DFT results

- oxo-transfer reaction IrH(CO)3 + N2O → IrH(O)(CO)3 + N2 in the gas phase: ωB97X-D3(BJ) (remark: a species has a lower, rearranged form) Ir-O distance (new bond in the first product) 1.83 Å, Ir-O Mayer bond order (new bond in the first product) 1.37, Hirshfeld charge on the Ir in the first product 0.14 e
- gas-phase oxygen transfer Ir(acac)(cod) + N2O → IrO(acac)(cod) + N2, acac: acetylacetonate, cod: 1,5-cyclooctadiene: ωB97X-D3(BJ) Ir-O distance (new bond in the first product) 1.75 Å, Ir-O Mayer bond order (new bond in the first product) 1.79, Hirshfeld charge on the Ir in the first product 0.31 e
- transition state of the gas-phase silylation Ir(acac)(cod) + SiH2Cl2 → Ir(SiHCl2)(cod) + Hacac, singlet path, step 1 of 2; Hacac: acetylacetone (enol), acac: acetylacetonate, cod: 1,5-cyclooctadiene: ωB97X-D3(BJ) Ir-O distance (bond that the reaction breaks) 2.05 Å, Ir-O Mayer bond order (bond that the reaction breaks) 0.84, H-Si distance (bond that the reaction breaks) 1.49 Å, H-Si Mayer bond order (bond that the reaction breaks) 0.82, Ir-Si distance (bond that the reaction forms) 2.83 Å, Ir-Si Mayer bond order (bond that the reaction forms) 0.27
- the reactant complex of the gas-phase protolysis Ir(acac)(cod) + HCOOH → Ir(HCOO)(cod) + Hacac, singlet; Hacac: acetylacetone (enol), acac: acetylacetonate, cod: 1,5-cyclooctadiene: ωB97X-D3(BJ) Ir-O distance (bond that the reaction breaks) 2.06 Å, Ir-O Mayer bond order (bond that the reaction breaks) 0.78, H-O distance (bond that the reaction breaks) 1.00 Å, H-O Mayer bond order (bond that the reaction breaks) 0.90, Ir-O distance (bond that the reaction forms) 4.09 Å, Ir-O Mayer bond order (bond that the reaction forms) 0.00